DFT results

Task: estimate the transition-state theory on HSE06-D3(BJ)//r2SCAN+rVV10 with a CCSD(T) cluster correction result for the etch step (*O)3SnF + HF(g) → (*O)2SnF2···*OH (HF adding across the Sn-O back bond; Sn in place of the reacting Si atom) on (101) surface of α-cristobalite SiO2 with a single-silanol density of 4.9 nm⁻² (1.63 nm² cell) (remark: r2SCAN+rVV10 missed its lab check on barriers; a lower adsorbed state, with the proton already passed, may exist).
Answer: log10 of the rate constant of crossing the barrier in s⁻¹ (from the adsorbed state, 25 °C) 8.6, log10 of the rate constant of crossing the barrier in s⁻¹ (from the adsorbed state, 250 °C) 10.5 and log10 of the rate constant of crossing the barrier in s⁻¹ (from the adsorbed state, 600 °C) 11.6

Task: estimate the transition-state theory on HSE06-D3(BJ)//r2SCAN+rVV10 with a ωB97M-V cluster correction result for the reaction GeH3CH3(g) → GeH2CH3* + H* (dissociative adsorption) at the two atoms of one dimer (bare Si and bare Si) on otherwise chlorine-terminated Si(001) 2x1 surface (2.36 nm² cell) (remark: r2SCAN+rVV10 missed its lab check on barriers).
Answer: log10 of the rate constant of crossing the barrier in s⁻¹ (from the adsorbed state, 1000 °C) 11.3

Q: What does transition-state theory on HSE06-D3(BJ)//r2SCAN+rVV10 give for the etch step (*Ge)GeCl3 → *GeCl + GeCl2(g) (GeCl2 leaving; once the site has reacted with 2 Cl2) on Si0.5Ge0.5(100)(2×1) with one Cl per dimer atom (at a site where one Ge atom starts bonded to Cl at 2.17, Cl at 2.17, Cl at 2.18, Ge at 2.57 Å, 1.22 nm² cell) (remark: r2SCAN+rVV10 missed its lab check on barriers; a lower path may exist; includes the strain of a crowded layer; one random arrangement of the alloy)?
A: The log10 of the rate constant of crossing the barrier in s⁻¹ (25 °C) is 4.0, the log10 of the rate constant of crossing the barrier in s⁻¹ (250 °C) is 8.0 and the log10 of the rate constant of crossing the barrier in s⁻¹ (600 °C) is 10.1.

Q: What does transition-state theory on RPBE//r2SCAN+rVV10 give for the etch step (*N)2(*NH)TiF + HF(g) + H2O(g) → (*N)2TiF2···*NH2 + H2O(g) (HF adding across the Ti-N back bond (to *NH), with H2O as the proton's relay; Ti in place of the reacting Si atom) on β-Si3N4(0001) surface with 6.0 NH2 groups and 6.0 NH groups per nm² (1.50 nm² cell) (remark: r2SCAN+rVV10 missed its lab check on barriers; a lower path may exist)?
A: The log10 of the rate constant of crossing the barrier in s⁻¹ (from the adsorbed state, 25 °C) is -8.0, the log10 of the rate constant of crossing the barrier in s⁻¹ (from the adsorbed state, 250 °C) is 0.8 and the log10 of the rate constant of crossing the barrier in s⁻¹ (from the adsorbed state, 600 °C) is 5.4.